We ran r²SCAN+rVV10 on a 3R-like WSi$_2$N$_4$ homobilayer with the stacking sequence AbBcBbA BcCaCcB (under a vertical pressure of 1 GPa, sites lettered from the bottom, anions in capitals) (remark: not checked against measurements) and found that its valence band edge E$_v$ at the zone centre relative to the vacuum above the top surface is -5.020 eV, its projected weight of the highest-energy valence band state on layer 1 from the bottom is 93 %, its projected weight of the highest-energy valence band state on layer 2 from the bottom is 7 %, its K-point conduction-band minimum (CBM) measured from the upper-surface vacuum level is -2.951 eV, its proportion of the conduction-band-edge state localised in layer 1 from the bottom is 0.00 % and its proportion of the conduction-band-edge state localised in layer 2 from the bottom is 100 %.
When a SnSSe/ZrS$_2$ van der Waals bilayer in AbC BcA stacking, upper SnSSe layer with S facing ZrS$_2$, Se facing vacuum and Sn in between (sites lettered from the bottom, anions in capitals, strained to a common lattice) is calculated with DFT-LDA (remark: not checked against measurements), the absolute VBM position (referenced to the vacuum above) is -5.985 eV and the E$_C$ − E$_{vac}$,top is -5.416 eV.
We ran rev-vdW-DF2 with spin-orbit coupling on a 4-layer stack of MoSi2N4 in AbBcBbA BcCaCcB CaAbAaC BcCaCcB stacking (sites lettered from the bottom, anions in capitals) (remark: not checked against measurements) and found that its valence band edge E$_v$ at the zone centre relative to the vacuum above the top surface is -5.430 eV, its projected weight of the highest-energy valence band state on layer 1 from the bottom is 89 %, its projected weight of the highest-energy valence band state on layer 2 from the bottom is 11 %, its projected weight of the highest-energy valence band state on layer 3 from the bottom is 0.00 %, its projected weight of the highest-energy valence band state on layer 4 from the bottom is 0.00 % and its K-point conduction-band minimum (CBM) measured from the upper-surface vacuum level is -3.973 eV.